Calculated properties

TASK predicts that a regular Ge-Ge bond with added F near the interface of nitrided GeO2 on Ge(001) (1.1 Å into the Ge from interface 2) (remark: one site in one model; one charge is only metastable; the passivant doesn't stay bonded at the defect; the same calculation in HSE06 missed its lab check) has a 0/-1 trap level above the germanium valence band edge of -0.41 eV.